Calculated properties

Task: estimate the DFT (PBEsol) result for RbKRe₄As₄(010) in C2/m (5.9 Å film).
Answer: density of states within about 0.2 eV of the Fermi energy 0.967 states/eV per atom